Simulation summary

Calculations on a neutral Sn vacancy (site 1 of 2) in Ti2Sn2SSe7 (space group P3m1) (36-atom cell, from the pure elements) with rVV10 yield a formation energy of 3.5 eV.
Calculations on a neutral vacant Zr site (Va_Zr) in InZr2ScN (space group P4/mmm, No. 123) (30-atom cell, from the pure elements) with DFT (PBEsol) yield a formation energy of 1.8 eV.
With r2SCAN meta-GGA, we obtain for a neutral O interstitial in ScPd (space group Pm-3m) (32-atom cell, Sc-rich) a formation energy of -3.8 eV.
With DFT (PBEsol), we obtain for a neutral vacant Sr site (Va_Sr) (4-fold site) in Ag3Sr5 (space group Fmmm, No. 69) (32-atom cell, Sr-rich) a formation energy of 0.9 eV.